compound & space group & case & measured & method & remark & result \\
\hline
hexagonal close-packed Ir & - & -3% biaxial strain in the (11-20) plane & unstrained Ir (Fm-3m): density = 22.4 g/cm³ (from specific gravity) & DFT-PBE & - & cell length a 2.707 Å; c-axis length 4.312 Å; ρ_calc 22.70 g cm⁻³; average nearest-neighbor distance 2.663 Å; shortest Ir–neighbor distance in the first coordination shell 2.663 Å; longest Ir bond length in the first coordination shell 2.826 Å \\
lanthanum titanium indium oxide La2TiInO6 & P4/mmm, tetragonal & - & - & SevenNet-0 (machine-learned potential) & without LO-TO splitting & highest-frequency Γ mode without LO–TO splitting 751 cm^-1 \\
LuYTa2O8 & C2 & - & - & DFT-PBEsol & - & K0 168 GPa \\
Si11C & Cm & - & - & DFT-PBEsol & - & cell volume per atom 18 Å3/atom \\
CdZn7S6Te2 & P3m1 & - & - & DFT-PBEsol & - & cell length a 3.951 Å; c-axis length 25.96 Å; ρ_calc 4.816 g cm⁻³; average nearest-neighbor distance 2.365 Å \\
MgZnHf2O6 & R3 & -0.8% biaxial strain in the (0001) plane & - & HSE06@PBE & - & calculated smallest valence-to-conduction band gap at the same k-point 6.534 eV \\
lead niobium tin oxide Pb2NbSnO6 & P4/mmm, tetragonal & - & - & SevenNet-l3i5 (machine-learned potential) & - & cell volume per atom 14 Å3/atom \\
orthorhombic perovskite O3RuSr & - & +2.4% biaxial strain in the (100) plane & - & DFT-r2SCAN & - & mean density of states in a window of roughly ±0.4 eV centred on EF 0.843 states/eV per atom; E(ε) − E(0) 10.59 meV per atom; average in-plane normal stress (+ tensile, − compressive) 6.148 GPa \\
rock-salt IK & - & - & electron mass = 0.536 m_e (polaron mass, cyclotron resonance) & PBE+D3(BJ) & - & electron effective mass m* 0.33 mₑ \\
LiPTeO6 & Imma & - & - & DFT-PBEsol & - & frequency of the lowest Γ-point optical mode (negative values denote imaginary frequencies) 143.1 cm^-1; mean electronic dielectric constant ε∞ 3.710; orientationally averaged refractive index in the long-wavelength limit 1.926 \\
niobium oxide Nb2O5 & Cm, monoclinic & - & - & r²SCAN+rVV10 & - & harmonic mean of the directional hole effective masses 2.001 mₑ \\
Ti & P6/mmm, hexagonal & +1% uniaxial strain along [11-20], other dimensions held & - & GFN1-xTB (tight binding) & without LO-TO splitting & highest-frequency Γ mode without LO–TO splitting 275 cm^-1 \\